Calculated properties

With SevenNet-l3i5 (machine-learned potential), we obtain for In3Al2AsSb4 [R3m] a softest optical mode frequency at q = 0 (negative if unstable) of 23.20 cm^-1.